Computed values

- Si: silicon with 2 C, 1 N and 1 H added, and 1 Si removed, structure 6b2d71: PBEsol total energy change from the initial state 1.05 eV